DFT results

With RPBE on rescaled r2SCAN geometries, we obtain for a free-standing 0.59 nm thick (001) film of NbAs (I41md) (4 atomic layers, unlike faces with the top one Nb-terminated, with 8.3 N atoms/nm² adsorbed in an ordered layer on the top face, 300 K, current along the less conductive in-plane <100> axis) (remark: not checked against measurements) a ballistic conductance per width (Fermi level shifted by -0.2 eV) of 5.12 G₀/nm, a ballistic conductance per width (Fermi level shifted by -0.1 eV) of 5.88 G₀/nm, a ballistic conductance per width (Fermi level shifted by +0.1 eV) of 3.85 G₀/nm and a ballistic conductance per width (Fermi level shifted by +0.2 eV) of 3.19 G₀/nm.
Calculations on the reaction CHCO* → CHC* + O* on Ni(111) with rev-vdW-DF2 (remark: this method missed its lab check) yield an activation barrier from the adsorbed reactant of 1.71 eV.
With r2SCAN with spin–orbit coupling, we obtain for Bi₃Se₄ (R3̄m) (after r2SCAN structural relaxation) (remark: without dispersion, so weakly bound layers or chains may lie too far apart) a mean Fermi velocity of 4.39 ×10⁵ m/s.
With LAK on r2SCAN geometries, we obtain for a Ga atom (bonded to 4 O; 2.86 Å from the defect) at interstitial H (charge -1; as a hydroxyl; nearest metals Ga at 2.3 Å, In at 2.5 Å, Ga at 2.6 Å, In at 2.8 Å and Ga at 2.9 Å) in amorphous indium gallium zinc oxide with an atomic ratio of In:Ga:Zn = 1:2:1 (remark: such values missed their lab check; a learned potential made the glass; it may ionize in a larger cell; metals trap two of the electrons, and in HSE06 such forms are almost never as stable as charge +1; includes a lasting rearrangement of the glass) a quadrupole coupling C_Q of ⁷¹Ga of 18.1 MHz.
Calculations on near-interface oxygen vacancy in a-HfO₂/a-InGaZnO₄ (2.4 Å from interface 1 in a-InGaZnO₄, coordinated by 1 Ga, 2 In and 1 Zn, E_F at the a-InGaZnO₄ VBM, chemical potential referenced to O₂ molecules) with HISS (remark: one site in one model; includes a wider rearrangement of the stack; not converged with the cell's size; a lower structure may be missing; not checked against measurements) yield a formation energy (charge +2) of -4.04 eV.
Calculations on a Ga atom (neighbours O at 1.83, 1.84 and 1.87 Å; nearest metal Zn at 2.95 Å; 1.78 Å from the defect) with the most spin in its sphere at an O vacancy (charge +1; the missing O was bonded to 1 Ga and 2 Zn; nearest metals Ga at 1.8 Å, Zn at 2.0 Å, Zn at 2.4 Å, Zn at 3.5 Å and Zn at 3.7 Å) in amorphous In-Ga-Zn oxide (In:Ga:Zn = 1:1:2) with HSE06 on r2SCAN geometries (remark: not checked against measurements; a learned potential made the glass; this method's Ga and In couplings were 30 to 70% too small in two measured radicals; the isotropic part lacks core polarization; this form is never the stable one in HSE06) yield an isotropic ⁶⁹Ga hyperfine coupling of 1477 MHz, a principal ⁶⁹Ga hyperfine value (smallest in size) of 1414 MHz, a principal ⁶⁹Ga hyperfine value (middle in size) of 1418 MHz and a principal ⁶⁹Ga hyperfine value (largest in size) of 1599 MHz.
Calculations on aqueous-phase Si–O bond scission in the SiO₂ cluster model Si(OH)₂F-OSi(OH)₃ by HF in the presence of HCl (extra explicit H2O: 3, etchant: 1 mol/L, preassociated, mechanism: associative) with PBE0-D3(BJ)/SMD//B3LYP-D4 (remark: this method missed its lab check) yield a Gibbs energy barrier at 25 °C (largest rise from the reactants or any minimum reached first) of 37.5 kJ/mol and a log10 of the Eyring rate per bond in s⁻¹ (25 °C, 1 mol/L of preassociated etchant) of 6.2.
Calculations on the gas-phase dissociative electron attachment e⁻ + PO(OH) → P(OH)⁻ + O with PBE0-D3(BJ)//ωB97X-D3(BJ) (remark: not checked against measurements) yield a thermochemical threshold energy at 0 K of 6.31 eV.
Calculations on the gas-phase reaction YFCl2 → YCl2 + F with a collision-limit estimate on CCSD(T)//PBE0-D3(BJ) (remark: not checked against measurements) yield a log10 of an upper bound on the high-pressure rate constant in s⁻¹ (200 °C) of -55.8, a log10 of an upper bound on the high-pressure rate constant in s⁻¹ (300 °C) of -43.1 and a log10 of an upper bound on the high-pressure rate constant in s⁻¹ (400 °C) of -34.2.
With RPBE//rev-vdW-DF2, we obtain for MoCl₅ on O-precovered Mo(321) (10.8 O/nm²) (surface cell area 1.11 nm²) (remark: the same calculation in rev-vdW-DF2 missed its lab check on clean surfaces; the layer rearranges into a higher form than its reference, and a lower one may exist; an adsorbed state may be short-lived; it may split as it lands) an adsorption energy (negative if bound) of -0.97 eV and a change in adsorption energy from the clean surface (positive if weaker) of 3.87 eV.
With PBE0-D3(BJ), we obtain for the gas-phase reaction GeMe3(NHEt) → GeHMe3 + HN=CHMe (remark: not checked against measurements) a reaction enthalpy at 298 K of 105.1 kJ/mol and a reaction entropy at 298 K and 1 bar of 154 J/(mol K).
Calculations on the reaction SiHCl3* → SiCl3* + H* on Si-terminated C54-TiSi2(111) precovered with 8.8 Si per nm² (1.36 nm² cell) with r2SCAN+rVV10//rev-vdW-DF2 (remark: not checked against measurements) yield a reaction energy (each species adsorbed separately) of -0.73 eV.
With LAK on r2SCAN geometries, we obtain for an O atom (bonded to 1 In, 1 Ga and 2 Zn; 3.01 Å from the defect) at an O vacancy holding one H (charge -1; as H on metal; the missing O was bonded to 3 In; nearest metals In at 1.9 Å, In at 2.0 Å, In at 2.2 Å, Zn at 3.0 Å and In at 3.1 Å) in amorphous InGaZnO₄ (a-InGaZnO₄) (remark: such values missed their lab check; a learned potential made the glass; it may ionize in a larger cell; metals trap two of the electrons, and in HSE06 such forms are almost never as stable as charge +1) a quadrupole coupling C_Q of ¹⁷O of -2.13 MHz.
Calculations on silicon-doped InP (F-43m) with a dopant concentration of 6.1×10²⁰ atoms/cm³ (3.12% of the indium replaced) (neutral dopant repeated periodically, cell clamped at the dopant-free r2SCAN+rVV10 lattice, SO coupling ignored) with LAK on r2SCAN geometries (remark: the same calculation in HSE06 missed its lab check) yield a calculated change in the band gap on doping (between the host-like band edges) of -0.097 eV.
With ωB97M-V/SMD//B3LYP-D4 with no outer waters, we obtain for aqueous [Y(SO4)(H2O)7]⁺ (square antiprismatic, singlet, ligand bound by 1 sulfuryl O; ligand, in any protonation state: sulfate) an intrinsic atomic orbital charge on Y of 1.46 e, an intrinsic atomic orbital charge on the SO4 ligand of -1.52 e, a mean intrinsic atomic orbital charge per water ligand of 0.15 e and an intrinsic atomic orbital charge on the most positive H of 0.434 e.
Calculations on the Ti_Si–V_C center in 4H-SiC (4H polytype, charge +1, spin 1/2, on the hexagonal site of C and the quasi-cubic site of Si, about Cs symmetry, nucleus: Ti with 3 C at 2.00 to 2.13 Å, part of the defect and with the most spin) with HSE06 (remark: transition-metal guests' couplings missed their lab check; the orbital term is left out, and may be large) yield an axial ⁴⁷Ti hyperfine coupling b (A∥ = a + 2b) of 6.99 MHz.
Calculations on Si-substituted Pbca HfO₂ (antipolar orthorhombic), Si/(all cations) = 6.25% (in-plane lattice fixed to the polar phase's (111) plane at +3% biaxial strain, most stable orientation of this phase, one Hf₃₀Si₂O₆₄ special quasirandom structure) with HSE06 on r2SCAN+rVV10 geometries (remark: not checked against measurements) yield a calculated band gap (counting any defect levels) of 5.51 eV.
With ωB97M-V/SMD//B3LYP-D4, we obtain for the InCl₂(H₂O)-SbH₂ + Br₂ reaction in water (In–Sb bond oxidation, cluster model of InSb) (extra explicit H2O: 3, etchant: 1 mol/L, mechanism: one-step oxidation) (remark: this method missed its lab check; includes the metal's uptake of water; the metal may hold too few waters) a Gibbs energy of the reactant complex relative to the separated reactants (25 °C) of 43.7 kJ/mol and a Gibbs energy of the product complex relative to the separated reactants (25 °C) of -226.1 kJ/mol.
Calculations on H2O adsorbed on a full inhibitor layer of trichloro(propyl)silane (bound by Si(nPr)Cl3 + H* → SiC3H7Cl2* + HCl; 2.5 per nm²) on amorphous HfO₂ with 6.7×10¹⁴ OH/cm² (1.19 nm² supercell) with transition-state theory on optB88-vdW//r2SCAN+rVV10 (remark: r2SCAN+rVV10 missed its lab check on layers' densities and losses; one patch of a glass that a learned potential made) yield a Arrhenius activation energy of molecular desorption (250 °C) of 0.60 eV, a log10 of the rate constant of molecular desorption in s⁻¹ (150 °C) of 8.8, a log10 of the rate constant of molecular desorption in s⁻¹ (250 °C) of 10.2, a log10 of the rate constant of molecular desorption in s⁻¹ (350 °C) of 11.1 and a log10 of the rate constant of molecular desorption in s⁻¹ (450 °C) of 11.7.
With PBEsol (partly with r2SCAN force constants) + T-matrix and Boltzmann transport, we obtain for the Mg_B defect in BN (F4̄3m) (1×10²⁰ cm⁻³ of defects in the -1 charge state, neglecting phonon-carrier scattering) (remark: the same calculation in r2SCAN missed its lab check on dopants that give free carriers; the defect's scattering is probably a little low) a reduction of the lattice thermal conductivity at 300 K of 54 % and an added thermal resistivity at 300 K of 1.3 m K/kW.
Calculations on the Cᵢ defect in gamma-InSe (R3m) (each chemical potential set to the energy per atom of the pure element) with HSE06 (remark: a lower state may be missing; not checked against measurements) yield a formation energy with Fermi level in mid gap of 4.87 eV, a most stable charge with Fermi level in mid gap of 0.00 e and a formation energy with Fermi level at valence band top (charge 0) of 4.87 eV.
Calculations on a surface Si atom (bonded to 3 Si, and to Si of the adsorbate; 0.4 Å below the adsorbate-free surface's top heavy atom) beside reacted SiI4 (split into I2Si (on Si) and 2 × I (on Si)) on bare Si(100) slab with p(2×2) dimer buckling (surface coverage 0.85 nm⁻²) with r2SCAN+rVV10 (remark: other products may be lower) yield a shortest bond length Si-Si of 2.34 Å, a longest bond length Si-Si of 2.39 Å and a bond length Si-Si (to the adsorbate) of 2.44 Å.
Calculations on MAX-phase GaV₂C ((101̄1) single crystal, in-plane transport perpendicular to [1̄21̄0], fully diffuse surface scattering (p = 0)) with r2SCAN + a Boltzmann size-effect model (remark: not checked against measurements; its bulk resistivity comes from a calculation that missed its lab check) yield a thin-film resistivity at 295 K (5 nm thick) of 62.0 μΩ cm, a thin-film resistivity at 295 K (10 nm thick) of 51.6 μΩ cm and a thin-film resistivity at 295 K (20 nm thick) of 46.2 μΩ cm.
With PBEsol on HSE06 geometries, we obtain for the Cu_Hf defect in ZrHfO₄ (Pc) (polar orthorhombic phase, Hf and Zr in alternate (001) planes, charge +1, spin 2, about C1 symmetry, nucleus: O with 2 Zr at 2.11 to 2.23 Å, 1 Hf at 2.21 Å and 1 Cu at 2.22 Å, 2.22 Å from the atom with the most spin) (remark: this charge is never the stable one; a lower, rearranged state exists; not a gapped ground state in this method) an isotropic ¹⁷O hyperfine coupling a of -6.91 MHz, an axial ¹⁷O hyperfine coupling b (A∥ = a + 2b) of -4.61 MHz, a quadrupole coupling eQVzz/h of ¹⁷O of -1.98 MHz and a net spin on the atom (in its Voronoi cell) of 0.127 electrons.